Calculated properties

H + MoO₂I₂ → HI + MoO₂I (abstraction, gas phase) | PBE0-D3(BJ)//ωB97X-D3(BJ) (remark: the same calculation in ωB97M-V missed its lab check on activation energies; the saddle lies below the separated products; part of the path wasn't followed, so the barrier may be higher; a far lower saddle may exist) | transition-state enthalpy at 298 K (relative to the separated reactants, doublet path) -67.0 kJ/mol
rearranged form of amorphous SiO2 with F, one impact of a neutral 15 eV Ar atom, normally incident, aimed 0.56 Å from F at depth 1.4 Å and 0.92 Å from Si at depth 2.3 Å, substrate temperature 0 K, depths relative to the highest substrate atom, negative above it | r²SCAN molecular dynamics (remark: the total energy wasn't well conserved; one trajectory, not a mean; a learned potential made the glass) | PE gain (t = 638.1 fs) 2.79 eV | PE gain (t = 680.1 fs) 2.39 eV
amorphous In-Ga oxide (In:Ga = 3:1), O atom (bonded to 2 In and 1 Ga; 3.21 Å from the defect) at interstitial H (charge +1; as a hydroxyl; nearest metals In at 2.6 Å, In at 2.6 Å, Ga at 2.8 Å, In at 2.8 Å and In at 3.2 Å) | LAK on r²SCAN geometries (remark: such values missed their lab check; a learned potential made the glass; includes a lasting rearrangement of the glass) | ¹⁷O quadrupole coupling constant (C_Q) 4.96 MHz
a-InGaZnO₄ at a low density of 4.75 g/cm³, O atom (bonded to 2 In, 1 Ga and 1 Zn; 3.42 Å from the defect) at an O vacancy (charge 0; the missing O was bonded to 1 In and 2 Ga; nearest metals Ga at 1.5 Å, In at 1.9 Å, Ga at 2.7 Å, Zn at 3.2 Å and Zn at 3.3 Å) | r2SCAN (remark: not checked against measurements; a learned potential made the glass; with the core hole its sign may differ) | ΔEB(O 1s, initial state) with respect to the pristine-film O average 0.17 eV | O 1s binding energy shift in the initial-state approximation, relative to the same atom without the defect 0.03 eV
a-GaZnO (Ga:Zn = 1:2), O atom (bonded to 1 Ga and 3 Zn; 3.18 Å from the defect) at interstitial H (charge -1; as a hydroxyl; nearest metals Ga at 2.3 Å, Zn at 2.4 Å, Ga at 2.7 Å, Ga at 2.8 Å and Zn at 2.9 Å) | r2SCAN (remark: not checked against measurements; a learned potential made the glass; metals trap two of the electrons, and in HSE06 such forms are almost never as stable as charge +1; without the cell's charged background, about 0.2 eV higher per unit of positive charge; with the core hole its sign may differ) | ΔEB(O 1s, initial state) with respect to the pristine-film O average 0.12 eV | O 1s binding energy shift in the initial-state approximation, relative to the same atom without the defect 0.41 eV
thermal ALD of NiSi2 on Si-terminated NiSi2(111) from Ni(CH2CHCH2)2, then SiCl4, then H2, doses: 10 Pa for 2 s then 100 Pa for 10 s then 100 Pa for 10 s, with 5 s purges | a mean-field microkinetic model on RPBE//rev-vdW-DF2 (worse than guessing on published processes) (remark: this model missed its lab check; growth from the precursor alone may be false; the model has no sink for the precursor's carbon, so any that stays limits growth; saturation is unsure, as dense layers rebuild the surface; unlimited, CVD-like growth from an endless supply of gas, off the film's composition, with solid C favoured) | net Ni GPC at 300 °C 12 atoms/nm² | net Si GPC at 300 °C 0.00 atoms/nm²
Si [Fd-3m], cleavage through a sheet of P on Si sites in the (100) plane, 1.69 P per nm² or 1 per 4 primitive cells of the plane, neutral cell, cut between atomic planes 1.36 Å apart | r2SCAN (remark: on a k-mesh that may miss the band edges) | calculated Eg with the two halves rigidly pulled apart by 0.25 Å 0.00 eV | calculated Eg with the two halves rigidly pulled apart by 0.45 Å 0.00 eV | calculated Eg with the two halves rigidly pulled apart by 0.65 Å 0.00 eV | calculated Eg with the two halves rigidly pulled apart by 0.9 Å 0.00 eV | calculated Eg with the two halves rigidly pulled apart by 1.4 Å 0.00 eV | calculated Eg with the two halves rigidly pulled apart by 2.2 Å 0.00 eV
gas-phase silylation reaction SiH₃I + SiH₄ → Si₂H₆ + HI | r²SCAN-D4//ωB97X-D3(BJ) (remark: not checked against measurements) | molar reaction enthalpy ΔrH at T = 298 K 73.4 kJ/mol
F-transfer step from adsorbed AlF₂ to the Rh(111) surface, AlF₂* → AlF* + F* | rev-vdW-DF2 (remark: this method missed its lab check) | activation energy (Ea) relative to the adsorbed reactant state 1.21 eV
gas-phase dissociation SnCl2(AsH3)⁻ (in loosely held pieces) → SnCl(AsH3)⁻ (as loosely held pieces) + Cl | ωB97M-V//ωB97X-D3(BJ) (remark: not checked against measurements) | ΔE of dissociation at 0 K 4.18 eV
B + Xe system (two neutral atoms in free space), lowest electronic state found, positive when Xe carries the partial positive charge | scalar-relativistic r²SCAN | net electric dipole at a pair distance of 0.15 Å 3.24 D | net electric dipole at a pair distance of 0.2 Å -2.84 D | net electric dipole at a pair distance of 0.25 Å -2.82 D | net electric dipole at a pair distance of 0.3 Å -3.25 D | net electric dipole at a pair distance of 0.35 Å 3.12 D | net electric dipole at a pair distance of 0.4 Å 2.78 D
LaF₃ (0001), reaction La(acac)* + 2 F* → La vacancy + LaF2(acac)(g) at a top La atom (originally bonded to 9 F), 1.33 nm^2 surface supercell | ωB97M-V//r²SCAN+rVV10 (remark: not checked against measurements) | ΔE_des of the etch product 6.09 eV
Mn atom inserted into amorphous SiO₂, charge state q = +1, arithmetic mean over cells | HSE06 on r²SCAN geometries (remark: the same calculation in r2SCAN missed its lab check; a learned potential made the glass) | overall barrier to travel 10 Å from the most stable position 0.62 eV
OH-terminated amorphous Al₂O₃ (7.2 OH nm⁻²), reaction O-H* + MoO2Cl2 → O-MoO2Cl* + HCl at a full inhibitor layer of aniline (bound by aniline + OH* → C6H6N* + H2O; 4.5 per nm²), less one molecule per cell,, lateral cell area 1.11 nm², under 10 Pa of gas | transition-state theory on optB88-vdW//r²SCAN+rVV10 (remark: not checked against measurements; a structure isn't fully relaxed; from a constrained structure, not a true saddle; one patch of a glass that a learned potential made; the slab has a lower form; with estimated vibrations) | log10 of the net rate per site in s⁻¹ at 250 °C, ignoring competing reactions -0.2 | log10 of the net rate per site in s⁻¹ at 400 °C, ignoring competing reactions -0.5 | log10 of the net rate per site in s⁻¹ at 550 °C, ignoring competing reactions -0.6
diamond (C), F at a substitutional site, q = +1, no scattering by free electrons or holes | HSE06 (partly with r²SCAN force constants) + T-matrix and Boltzmann transport (remark: the same calculation in r2SCAN missed its lab check on dopants that give free carriers; from a small supercell, whose images affect the defect strongly) | defect concentration at which κ_latt(300 K) is 10% below its defect-free value 1.5e+18 cm^-3 | defect concentration at which κ_latt(300 K) is 50% below its defect-free value 2.2e+19 cm^-3
otherwise hydrogen-terminated Si(001)-2×1 surface, reaction SnH3* + H* → SnH2* + H2(g) (elimination from an adsorbed fragment; the group's H leaves with the other site's H) at the two atoms of one dimer (Ge-SnH3 and Ge-H), slab area 2.36 nm² per cell | r²SCAN+rVV10 (remark: its k-points omit Γ, so the gap may be too wide; the path's product lies well above the lowest) | vacuum-referenced highest occupied level of the reacted slab once any volatile product has desorbed -5.01 eV | lowest unoccupied energy level of the product slab with respect to vacuum, without any gaseous by-product -4.28 eV